Calculated properties

r2SCAN with spin–orbit coupling gives CB electrons in 51R-silicon carbide a Seebeck coefficient at 600 K (doping 1e+18 per cm³) of -615 μV/K, a Seebeck coefficient at 600 K (doping 1e+19 per cm³) of -417 μV/K, a Seebeck coefficient at 600 K (doping 1e+20 per cm³) of -225 μV/K and a Seebeck coefficient at 600 K (doping 1e+21 per cm³) of -72 μV/K.

HSE06 with spin–orbit coupling predicts that valence-band holes in monoclinic Ba2ZnSbP (P2_1/m) has a Seebeck coefficient at 600 K (doping 1e+21 per cm³) of 4 μV/K.

HSE06 with spin–orbit coupling predicts that electrons in SrInAs (Pnma) has a Seebeck coefficient at 600 K (doping 1e+18 per cm³) of -3 μV/K and a Seebeck coefficient at 600 K (doping 1e+19 per cm³) of -4 μV/K.

r2SCAN with spin–orbit coupling predicts that CB electrons in orthorhombic La2ZnO4 (Pnma) has a Seebeck coefficient at 600 K (doping 1e+21 per cm³) of -30 μV/K.

hybrid DFT (HSE06) predicts that CB electrons in orthorhombic yttrium oxytungstate (P2_12_12_1) has a Seebeck coefficient at 600 K (doping 1e+18 per cm³) of -708 μV/K, a Seebeck coefficient at 600 K (doping 1e+19 per cm³) of -509 μV/K, a Seebeck coefficient at 600 K (doping 1e+20 per cm³) of -312 μV/K and a Seebeck coefficient at 600 K (doping 1e+21 per cm³) of -123 μV/K.

HSE06 with spin–orbit coupling gives CB electrons in sulvanite (Cu3VS4) a Seebeck coefficient at 600 K (doping 1e+18 per cm³) of -766 μV/K, a Seebeck coefficient at 600 K (doping 1e+19 per cm³) of -568 μV/K, a Seebeck coefficient at 600 K (doping 1e+20 per cm³) of -371 μV/K and a Seebeck coefficient at 600 K (doping 1e+21 per cm³) of -183 μV/K.

HSE06 with spin–orbit coupling predicts that valence-band holes in orthorhombic CaIrIn4 (Pmma) has a Seebeck coefficient at 600 K (doping 1e+18 per cm³) of 3 μV/K, a Seebeck coefficient at 600 K (doping 1e+19 per cm³) of 3 μV/K, a Seebeck coefficient at 600 K (doping 1e+20 per cm³) of 2 μV/K and a Seebeck coefficient at 600 K (doping 1e+21 per cm³) of -1 μV/K.

HSE06 with spin–orbit coupling predicts that CB electrons in tetragonal potassium tetraperoxotantalate (I-42m) has a Seebeck coefficient at 600 K (doping 1e+18 per cm³) of -712 μV/K, a Seebeck coefficient at 600 K (doping 1e+19 per cm³) of -514 μV/K, a Seebeck coefficient at 600 K (doping 1e+20 per cm³) of -320 μV/K and a Seebeck coefficient at 600 K (doping 1e+21 per cm³) of -156 μV/K.

HSE06 with spin–orbit coupling predicts that CB electrons in rhombohedral magnesium sulfide (R3m) has a Seebeck coefficient at 600 K (doping 1e+18 per cm³) of -414 μV/K and a Seebeck coefficient at 600 K (doping 1e+20 per cm³) of -74 μV/K.

HSE06 with spin–orbit coupling gives valence-band holes in tetragonal Ag4TeO5 (I4/m) a Seebeck coefficient at 600 K (doping 1e+18 per cm³) of 798 μV/K, a Seebeck coefficient at 600 K (doping 1e+19 per cm³) of 632 μV/K, a Seebeck coefficient at 600 K (doping 1e+20 per cm³) of 435 μV/K and a Seebeck coefficient at 600 K (doping 1e+21 per cm³) of 239 μV/K.

HSE06 with spin–orbit coupling predicts that CB electrons in monoclinic SnNS (P2_1/c) has a Seebeck coefficient at 600 K (doping 1e+21 per cm³) of -79 μV/K.

HSE06 with spin–orbit coupling predicts that CB electrons in tetragonal iron trialuminide (P4_2/mnm) has a Seebeck coefficient at 600 K (doping 1e+18 per cm³) of -543 μV/K, a Seebeck coefficient at 600 K (doping 1e+19 per cm³) of -453 μV/K, a Seebeck coefficient at 600 K (doping 1e+20 per cm³) of -265 μV/K and a Seebeck coefficient at 600 K (doping 1e+21 per cm³) of -123 μV/K.

hybrid DFT (HSE06) predicts that electrons in TaVO5 (P21/c) has a Seebeck coefficient at 600 K (doping 1e+21 per cm³) of -52 μV/K.

HSE06 with spin–orbit coupling gives valence-band holes in tetragonal Li3CuO3 (P4_2/mnm) (remark: The holes are so heavy that they may hop rather than move in bands, which the calculation assumes) a Seebeck coefficient at 600 K (doping 1e+18 per cm³) of 857 μV/K, a Seebeck coefficient at 600 K (doping 1e+19 per cm³) of 659 μV/K, a Seebeck coefficient at 600 K (doping 1e+20 per cm³) of 460 μV/K and a Seebeck coefficient at 600 K (doping 1e+21 per cm³) of 262 μV/K.

r2SCAN with spin–orbit coupling gives CB electrons in orthorhombic Ca4(CN2)N2 (Pnma) a Seebeck coefficient at 600 K (doping 1e+21 per cm³) of -37 μV/K.

HSE06 with spin–orbit coupling predicts that valence-band holes in orthorhombic copper(III) oxide (Fdd2) (remark: The holes are so heavy that they may hop rather than move in bands, which the calculation assumes) has a Seebeck coefficient at 600 K (doping 1e+18 per cm³) of 862 μV/K, a Seebeck coefficient at 600 K (doping 1e+19 per cm³) of 663 μV/K, a Seebeck coefficient at 600 K (doping 1e+20 per cm³) of 465 μV/K and a Seebeck coefficient at 600 K (doping 1e+21 per cm³) of 268 μV/K.

HSE06 with spin–orbit coupling gives electrons in MgHfF6 (Fm-3m) a Seebeck coefficient at 600 K (doping 1e+18 per cm³) of -560 μV/K, a Seebeck coefficient at 600 K (doping 1e+19 per cm³) of -365 μV/K, a Seebeck coefficient at 600 K (doping 1e+20 per cm³) of -190 μV/K and a Seebeck coefficient at 600 K (doping 1e+21 per cm³) of -110 μV/K.

r2SCAN with spin–orbit coupling predicts that valence-band holes in orthorhombic TaNiTe5 (Cmcm) (remark: The undoped crystal's own electrons and holes change the coefficient by 10 μV/K or more up to 10²¹ per cm³ at 300 K, up to 10²¹ at 600 K and up to 10²¹ at 900 K, and the second set's often at heavier doping and lower temperature too. Those values, of which some even have their sign reversed, hang on the overlap, and on giving electrons and holes the same relaxation time. r2SCAN can close a real gap. HSE06 gives these bands no gap) has a Seebeck coefficient at 600 K (doping 1e+18 per cm³) of -4 μV/K, a Seebeck coefficient at 600 K (doping 1e+19 per cm³) of -4 μV/K, a Seebeck coefficient at 600 K (doping 1e+20 per cm³) of -4 μV/K and a Seebeck coefficient at 600 K (doping 1e+21 per cm³) of -3 μV/K.

HSE06 with spin–orbit coupling gives CB electrons in monoclinic Be2Sn2AsP3 (C2) a Seebeck coefficient at 600 K (doping 1e+18 per cm³) of -560 μV/K, a Seebeck coefficient at 600 K (doping 1e+19 per cm³) of -363 μV/K, a Seebeck coefficient at 600 K (doping 1e+20 per cm³) of -181 μV/K and a Seebeck coefficient at 600 K (doping 1e+21 per cm³) of -81 μV/K.

HSE06 with spin–orbit coupling gives CB electrons in orthorhombic Cs2LiVS4 (Fddd) a Seebeck coefficient at 600 K (doping 1e+18 per cm³) of -659 μV/K, a Seebeck coefficient at 600 K (doping 1e+19 per cm³) of -462 μV/K, a Seebeck coefficient at 600 K (doping 1e+20 per cm³) of -270 μV/K and a Seebeck coefficient at 600 K (doping 1e+21 per cm³) of -120 μV/K.

HSE06 with spin–orbit coupling gives electrons in TiPtSi (F-43m) a Seebeck coefficient at 600 K (doping 1e+18 per cm³) of -639 μV/K, a Seebeck coefficient at 600 K (doping 1e+19 per cm³) of -442 μV/K, a Seebeck coefficient at 600 K (doping 1e+20 per cm³) of -254 μV/K and a Seebeck coefficient at 600 K (doping 1e+21 per cm³) of -130 μV/K.

HSE06 with spin–orbit coupling predicts that valence-band holes in hexagonal elpasolite Cs2NaGaF6 (remark: The holes are so heavy that they may hop rather than move in bands, which the calculation assumes) has a Seebeck coefficient at 600 K (doping 1e+18 per cm³) of 885 μV/K, a Seebeck coefficient at 600 K (doping 1e+19 per cm³) of 687 μV/K, a Seebeck coefficient at 600 K (doping 1e+20 per cm³) of 488 μV/K and a Seebeck coefficient at 600 K (doping 1e+21 per cm³) of 293 μV/K.

r2SCAN with spin–orbit coupling gives holes in Bi3InTe6 (R3m) (remark: The undoped crystal's own electrons and holes change the coefficient by 10 μV/K or more up to 10¹⁹ per cm³ at 300 K, up to 10²⁰ at 600 K and up to 10²⁰ at 900 K, and the second set's often at heavier doping and lower temperature too. Those values, of which some even have their sign reversed, hang on the gap, and on giving electrons and holes the same relaxation time. r2SCAN usually makes a gap too narrow. HSE06 gives these bands a gap of 0.03 eV) a Seebeck coefficient at 600 K (doping 1e+19 per cm³) of -11 μV/K and a Seebeck coefficient at 600 K (doping 1e+21 per cm³) of 88 μV/K.

HSE06 with spin–orbit coupling predicts that CB electrons in tetragonal Ca4BiSbS (I4mm) has a Seebeck coefficient at 600 K (doping 1e+18 per cm³) of -507 μV/K, a Seebeck coefficient at 600 K (doping 1e+19 per cm³) of -315 μV/K, a Seebeck coefficient at 600 K (doping 1e+20 per cm³) of -160 μV/K and a Seebeck coefficient at 600 K (doping 1e+21 per cm³) of -74 μV/K.